Simulation summary

According to GGA-PBE, Mo3Fe3AlGe (space group Pm) (+0.8% biaxial strain in the (010) plane) has a longest distance from Fe to its first shell of neighbours of 2.874 Å and a strain normal to the (010) plane of -0.541 %.
At the DFT-LDA level, MnFe3 (space group C2/m) (-0.75% uniaxial strain along [100]) shows a longest distance from Fe to its first shell of neighbours of 2.408 Å and a mean transverse strain of 0.162 %.
At the GGA-PBEsol level, FeSn2 (space group Fmmm) (-1% uniaxial strain along [001]) shows a longest distance from Fe to its first shell of neighbours of 2.745 Å and a mean transverse strain of 0.189 %.
According to GGA-PBE, CoFe2 (space group Fmmm) (-2% biaxial strain in the (001) plane) has a longest distance from Fe to its first shell of neighbours of 2.485 Å and a strain normal to the (001) plane of 1.362 %.
At the GGA-PBE level, FeNi3B3 (space group Cc) (+0.8% biaxial strain in the (001) plane) shows a longest distance from Fe to its first shell of neighbours of 2.165 Å and a strain normal to the (001) plane of -0.704 %.
According to GGA-PBEsol, FeAlF5 (space group Immm) has a longest distance from Fe to its first shell of neighbours of 1.933 Å.
At the GGA-PBEsol level, MnFeCo2Ni4 (space group Pmm2) shows a longest distance from Fe to its first shell of neighbours of 2.473 Å.
According to GGA-PBE, Fe2Co3Au3 (space group Pmmm) (at 16 GPa) has a longest distance from Fe to its first shell of neighbours of 2.720 Å and a change in volume of -7.498 %.
According to GGA-PBE, Ca2FeSbO6 (space group P21/m) (at 3 GPa) (remark: not the ground state) has a longest distance from Fe to its first shell of neighbours of 2.115 Å and a change in volume of -2.250 %.
According to GGA-PBE, α-lithium iron(II) phosphate (+0.8% biaxial strain in the (100) plane) (remark: not the ground state) has a longest distance from Fe to its first shell of neighbours of 2.281 Å and a strain normal to the (100) plane of -0.725 %.
At the GGA-PBE level, FePtGe2 (space group P21) (-1.2% biaxial strain in the (001) plane) shows a longest distance from Fe to its first shell of neighbours of 2.633 Å and a strain normal to the (001) plane of 1.903 %.
According to GGA-PBEsol, Cu2FeSnS4 (space group Fmm2) has a longest distance from Fe to its first shell of neighbours of 2.245 Å.
At the DFT-LDA level, Fe2CoNi (space group Pmmm) (-2% biaxial strain in the (001) plane) shows a longest distance from Fe to its first shell of neighbours of 2.510 Å and a strain normal to the (001) plane of 1.278 %.
At the GGA-PBEsol level, NiFe (space group Fmmm) (+1% uniaxial strain along [100]) shows a longest distance from Fe to its first shell of neighbours of 2.648 Å and a mean transverse strain of -0.299 %.
At the rVV10 level, TiFeTe4 (space group P2/m) (-2% biaxial strain in the (100) plane) shows a longest distance from Fe to its first shell of neighbours of 2.700 Å and a strain normal to the (100) plane of 2.593 %.
According to GGA-PBE, ordered FeGa1.5Al1.5 (space group P2/m) (+1% biaxial strain in the (001) plane) has a longest distance from Fe to its first shell of neighbours of 2.779 Å and a strain normal to the (001) plane of -0.682 %.
At the DFT-LDA level, Mn2FePd3 (space group Cmmm) (+3.6% shear strain between [100] and [001]) (remark: doubtful) shows a longest distance from Fe to its first shell of neighbours of 2.676 Å.
At the r²SCAN level, FeZn13 (space group C2/m) (+1.5% biaxial strain in the (001) plane) shows a longest distance from Fe to its first shell of neighbours of 2.580 Å.
According to GGA-PBEsol, iron monoantimonide (space group Cmcm) (+1% biaxial strain in the (001) plane) has a longest distance from Fe to its first shell of neighbours of 2.614 Å and a strain normal to the (001) plane of -0.693 %.
At the GGA-PBE level, FeNiB2 (space group Pmn2_1) (+1.2% biaxial strain in the (001) plane) shows a longest distance from Fe to its first shell of neighbours of 2.123 Å and a strain normal to the (001) plane of -0.952 %.
According to GGA-PBE, Sc4Fe2InAl (space group Pmmm) (-1.2% biaxial strain in the (010) plane) has a longest distance from Fe to its first shell of neighbours of 2.722 Å and a strain normal to the (010) plane of 0.827 %.
According to GGA-PBEsol, Lu2FeCoC2 (space group Pmmm) has a longest distance from Fe to its first shell of neighbours of 1.802 Å.
At the DFT-LDA level, Fe5Ni3 (space group Cmmm) (+1.2% biaxial strain in the (100) plane) (remark: doubtful) shows a longest distance from Fe to its first shell of neighbours of 2.471 Å and a strain normal to the (100) plane of -0.552 %.
According to GGA-PBEsol, CoFe (space group Cmmm) (+1% uniaxial strain along [001]) has a longest distance from Fe to its first shell of neighbours of 2.421 Å and a mean transverse strain of -0.320 %.
According to GGA-PBE, MnFeNi (space group Cm) (-0.75% uniaxial strain along [010]) has a longest distance from Fe to its first shell of neighbours of 2.536 Å and a mean transverse strain of 0.130 %.
According to GGA-PBE, MnFePtNi (space group Pmmm) (-1.5% uniaxial strain along [100]) has a longest distance from Fe to its first shell of neighbours of 2.696 Å and a mean transverse strain of 0.748 %.
According to GGA-PBEsol, Fe3Ni2 (space group Fmmm) (+1% biaxial strain in the (001) plane) has a longest distance from Fe to its first shell of neighbours of 3.074 Å and a strain normal to the (001) plane of -0.917 %.
According to GGA-PBE, MoFe2B4 (space group Immm) (+2.25% biaxial strain in the (100) plane) has a longest distance from Fe to its first shell of neighbours of 2.194 Å and a strain normal to the (100) plane of -1.502 %.
At the GGA-PBEsol level, FeCo4 (space group C2/m) (+3% uniaxial strain along [100]) shows a longest distance from Fe to its first shell of neighbours of 2.517 Å and a mean transverse strain of -0.735 %.
According to DFT-LDA, marcasite ferrous disulfide (+1% biaxial strain in the (001) plane) has a longest distance from Fe to its first shell of neighbours of 2.203 Å and a strain normal to the (001) plane of -0.538 %.
At the r²SCAN level, Y3Sc3FeSb2 (space group Amm2) (+1% uniaxial strain along [010]) shows a longest distance from Fe to its first shell of neighbours of 2.899 Å and a mean transverse strain of -0.259 %.
At the rev-vdW-DF2 level, iron monoselenide (space group Cmme) (-1.5% uniaxial strain along [010]) shows a longest distance from Fe to its first shell of neighbours of 2.551 Å and a mean transverse strain of 0.341 %.